Computed values

clean (101) surface of anatase TiO2 with 7.8 O nm⁻² exchanged for Cl at a ratio of 2 Cl per O, 1.16 nm² cell
functional: r²SCAN+rVV10
remark: a rebuilt layer, which a real surface needn't reach
valence band maximum of the slab relative to vacuum: -8.28 eV
lowest unoccupied state of the slab, referenced to the vacuum level: -6.27 eV

layered hexagonal (held flat) Al0.83Sc0.17N with compensating vacancies on 2.08% of the cation sites and compensating vacancies on 2.08% of the N sites, stress-free, one quasi-random Al39Sc8N47 cell
functional: HSE06 on r²SCAN+rVV10 geometries
remark: not checked against measurements
ΔE_v relative to wurtzite (anion alignment): 0.23 eV
CBM offset from the wurtzite phase with alignment at the anions: 0.40 eV

La-doped antipolar orthorhombic Pbca Hf0.5Zr0.5O2 with 6.25% La on the cation sites and 1.56% charge-compensating O vacancies on the O sites, clamped to the polar phase's (111) plane at +2% biaxial strain, in its own lowest orientation, one quasi-random Hf15Zr15La2O63 cell
functional: DFT-LDA
remark: not checked against measurements
calculated electronic band gap (counting any defect levels): 3.69 eV

H interstitial near the Si4O5N2–Si(001) interface, 1.3 Å into the Si from interface 1, bonded to 1 Si at charge +1, bonded to 1 Si at charge -1
functional: r2SCAN meta-GGA
remark: one site in one model; shallow levels aren't counted; includes a wider rearrangement of the stack; its depth differs with its charge
q(E_F = E_VBM), Si: 1 e
thermodynamically stable charge state for E_F at the Si CBM: -1 e

wurtzite AlN co-doped with Ti on 8.33% of cation sites and C on 8.33% of anion sites, stress-free, one quasi-random Al44Ti4C4N44 cell
functional: r²SCAN+rVV10
average Bader charge of Al: 2.49 e
average Bader charge of Ti: 1.94 e
average Bader charge of N: -2.44 e
average Bader charge of C: -2.51 e

am-SiO2 with a surface OH concentration of 4.1 per nm², O atom (in C4H10O2Si; bonded to C and Si; one of 2 alike) of the adsorbed product of the step O-H* + O-Si(OEt)3* → (O)2Si(OEt)2* + EtOH (earlier: Si(OEt)4 binds at O-H and loses OEt as EtOH), coverage 0.69 per nm²
functional: HSE06 ΔSCF on r²SCAN+rVV10 geometries
remark: not checked against measurements; one small patch, and a learned potential made the glass; the surface is metastable, as it has a lower form; the product may have lower forms
O 1s core-level shift relative to O bonded to C and Si in gas-phase TEOS: 0.55 eV

Ga-substituted Si3Ge (P-4m2, 2.08% of Si atoms replaced, dopant density 7.5×10²⁰ cm⁻³), ordered alloy, periodic array of neutral dopants, site beside 2 Si and 2 Ge, at the undoped r2SCAN lattice, site symmetry mm2, no spin-orbit coupling
functional: HSE06 on r²SCAN geometries
remark: not checked against measurements; another form is close in energy, and other methods may prefer it
Ω_cell × rms hole–dopant matrix element M_kk′ for k and k′ 0.57 Å⁻¹ apart at 0.32 eV from the band edge: 87 eV Å³

Ru9Sb8Zn7 in Fm-3m, no. 225, r2SCAN structure
functional: HSE06 + Boltzmann transport with a constant relaxation time
remark: the same calculation in r2SCAN missed its lab check on Hall coefficients for a constant mean free path; the mean Hall coefficient's sign depends on the scattering that is assumed
weak-field ordinary Hall coefficient at 295 K: -4.45 ×10⁻¹⁰ m³/C

aqueous [MoF4(H2O)2]⁻ ion, octahedral, quartet
functional: ωB97M-V/SMD//B3LYP-D4 with no outer waters
Mo charge in Knizia's intrinsic atomic orbital scheme: 1.55 e
IAO atomic charge averaged over the F ligands: -0.71 e
IAO group charge averaged over the water ligands: 0.15 e
charge of the most positive hydrogen atom in the intrinsic atomic orbital basis: 0.437 e
atomic spin population of molybdenum: 2.76

the gas-phase reaction LiCp + H2O → Li(OH) + CpH
functional: transition-state theory on CCSD(T)//PBE0-D3(BJ)
remark: not checked against measurements; the saddle lies below the separated products; the barrier from the reactants' complex may be much higher
base-10 logarithm of the per-molecule reaction rate in s⁻¹ at 200 °C and p(co-reactant) = 100 Pa: -0.6
base-10 logarithm of the per-molecule reaction rate in s⁻¹ at 300 °C and p(co-reactant) = 100 Pa: 0.5
base-10 logarithm of the per-molecule reaction rate in s⁻¹ at 400 °C and p(co-reactant) = 100 Pa: 1.1

the gas-phase dissociative ionization e⁻ + RuI(CO)4 → Ru(CO)4⁺ + I + 2 e⁻
functional: B2GP-PLYP-D3(BJ)//ωB97X-D3(BJ)
remark: not checked against measurements
0 K thermochemical threshold energy: 9.62 eV

O vacancy in the vicinity of the a-InGa3Zn2O8/a-HfO2 interface, 0.7 Å into the amorphous InGa3Zn2O8 from interface 2, total charge 0, reaction: the O vacancy + H2 → 2 H on its cations
functional: r2SCAN meta-GGA
remark: one path at one site in one model; may include a change elsewhere in the stack; not checked against measurements
energy of the final state with respect to the neutral site plus free H2: -0.66 eV

amorphous In-Ga oxide (In:Ga = 1:5), O atom (bonded to 3 Ga; 2.95 Å from the defect) at interstitial H (charge -1; as H on metal; nearest metals Ga at 1.7 Å, In at 2.0 Å, Ga at 3.1 Å, Ga at 3.2 Å and Ga at 3.2 Å)
functional: LAK on r²SCAN geometries
remark: such values missed their lab check; a learned potential made the glass; usually not the lowest form at this charge; includes a lasting rearrangement of the glass
¹⁷O quadrupolar coupling constant C_Q: 4.46 MHz

hydrogenated amorphous SiCN with 39 atomic percent hydrogen (simulated as Si36N22C28H54), reaction Si-H + NH3 → Si-NH2 + H2 of one molecule with one Si-H bond, at one 1.49 Å bond picked for a low product, with the attacked Si bonded to 1 H, 2 N and 1 C, and the leaving H to 1 Si
functional: r²SCAN+rVV10
remark: this method missed its lab check on reaction energies; the glass is a bond-switching model
final-state energy relative to the free reactant molecule and pristine glass (by-product in the gas phase, negative if exoergic): -0.71 eV

ordered Sc0.125Al0.875N in Cm, no. 8, titanium at an interstitial site (Ti_i), an ordered alloy
functional: r²SCAN with HSE06 band edges
remark: a lower state may be missing; an unsure finite-size correction
zero-phonon line (ZPL) for electron capture at q = +3: 2.92 eV
relaxation energy for electron capture in charge state +3: 0.69 eV
avg. phonon energy (e⁻ capture at q = +3): 79 meV
lower-bound Huang-Rhys factor for capture of an electron by the defect with charge +3: 8.7
classical barrier for electron capture by multiphonon emission at a center of charge +3: 1.80 eV
luminescence band width at 300 K for capture of an electron by the defect with charge +3: 0.58 eV

pristine α-Al2O3(0001), surface O atom (bonded to 3 Al, and to W of the adsorbate; 0.1 Å below the adsorbate-free surface's top heavy atom) beside intact adsorbed W(NtBu)2(NMe2)2, coverage 0.73 per nm²
functional: HSE06 ΔSCF on r²SCAN+rVV10 geometries
remark: its lab check passed, but had no case like this
E_B(O 1s) (adsorbate-free surface E_vac = 0, calibrated to one experimental line): 535.21 eV
O 1s BE shift from the substrate signal: -0.03 eV

amorphous InGaZnO4 of low density (5.53 g/cm³), In atom (bonded to 6 O; 3.89 Å from the defect) at an O vacancy holding one H (charge -1; as H on metal; the missing O was bonded to 2 In and 1 Zn; nearest metals Zn at 1.7 Å, In at 1.7 Å, In at 2.3 Å, Zn at 3.2 Å and In at 3.3 Å)
functional: LAK on r²SCAN geometries
remark: such values missed their lab check, which had only other elements; a learned potential made the glass; metals trap two of the electrons, and in HSE06 such forms are almost never as stable as charge +1; the sign means little, as η is near 1
quadrupole coupling constant C_Q of ¹¹⁵In: 320 MHz

Sn on B's site beside Cl on N's site in free-standing monolayer h-BN
functional: HSE06 hybrid DFT
preferred charge state when the Fermi level lies at the middle of the band gap: 0.00 e
largest stable q (signed): 1 e
minimum stable charge state: -1 e

tungsten carbide in P-6m2, no. 187, silicon diffusion via vacancies, on W's site, paired with a vacancy of W
functional: r2SCAN meta-GGA
remark: not checked against measurements; activation energies built on it missed their lab check
migration barrier within the (001) plane: 3.51 eV
upper bound on the barrier to 3D long-range migration, E_m: 4.32 eV
energy of the highest solute–vacancy exchange transition state above the lowest-energy solute–vacancy pair: 0.70 eV

initially clean InP(110) after adsorption of 20.4 F atoms per nm², reaction F(g) → F(surface), 1.47 nm² cell
functional: HSE06//r²SCAN+rVV10
remark: r2SCAN+rVV10 missed its lab check on metals; a rebuilt layer, which a real surface needn't reach
mean ΔE_rxn from zero up to this coverage: -4.09 eV

reaction Hf(N(CH3)2)(NH2)* + H* → Hf(NH2)* + HN(CH3)2* on Hf/N-terminated HfN(100)
functional: r²SCAN+rVV10//rev-vdW-DF2
remark: this method puts whole depositions too far uphill; the program warned about an electronic state
ΔE_r (each adsorbed species calculated separately): 1.96 eV

Mo(OH)Cl4* → MoOCl4* + H* on the Mo/N-terminated β-Mo2N(001) surface
functional: optB88-vdW//rev-vdW-DF2
remark: this method puts whole depositions too far uphill
ΔE_r (each adsorbed species calculated separately): -0.41 eV

sphalerite-structure ZnO:Ca (4.17 at.% of cations), stress-free, one quasi-random Zn46Ca2O48 cell
functional: r²SCAN+rVV10
average Bader charge of Zn: 1.28 e
average Bader charge of Ca: 1.53 e
average Bader charge of O: -1.29 e

adsorbate-free Ru (0001) facet, surface Ru atom (bonded to 9 Ru, and to N of the adsorbate; level with the adsorbate-free surface's top heavy atom; one of 3 alike) beside intact adsorbed benzotriazole, coverage 0.99 per nm²
functional: PBEsol ΔSCF on r²SCAN+rVV10 geometries
remark: its lab check passed, but had no case like this
Ru 3d5/2 binding energy (referenced to the Fermi level, calibrated to one measured line): 279.75 eV
Ru 3d5/2 BE shift from the substrate signal: -0.24 eV